First-principles data

Formula, Symmetry, System, Theory, Result
Ru, P6₃/mmc, "molybdenum as a solute on the (0001) face, Mo dopant in a topmost-layer Ru site midway across the terrace, line density 1 per 8.1 Å of step, close-packed B step (triangular riser), non-reconstructed (011̄9) vicinal face, A-B step alternation, 10.5 Å mean terrace width", RPBE on rescaled PBEsol geometries, magnetic moment on the Mo atom 0.0 μ_B
Ti2N, P42/mnm, Mo on Ti's site, r2SCAN, magnetic moment on the Mo atom 0.0 μ_B; Ω_rel -0.5 Å³; closest Mo-N contact 2.07 Å